First-principles data

nickel tantalate (Pbcn) by r²SCAN+U (remark: the magnetic order is undecided) -> net magnetic moment μ 0.2 μB/atom
Ag<sub>2</sub>GaInSeTe<sub>3</sub> (P1) by r²SCAN -> net magnetic moment μ 0.0 μB/atom
NbO<sub>10</sub>V<sub>3</sub> (P-4m2) by r²SCAN+rVV10 -> net magnetic moment μ 0.0 μB/atom
BRu<sub>2</sub> (Pnnm) by HSE -> net magnetic moment μ 0.3 μB/atom
Ca<sub>5</sub>Cu<sub>8</sub>O<sub>16</sub>Y<sub>3</sub> (P4/mmm) by r²SCAN -> net magnetic moment μ 0.0 μB/atom
YSb (Cmcm) by GGA-PBEsol -> net magnetic moment μ 0.0 μB/atom
BiCPa<sub>2</sub> (R-3m) by r²SCAN -> net magnetic moment μ 0.0 μB/atom
selenium dioxide (P4<sub>2</sub>/mbc) by r²SCAN+rVV10 -> net magnetic moment μ 0.0 μB/atom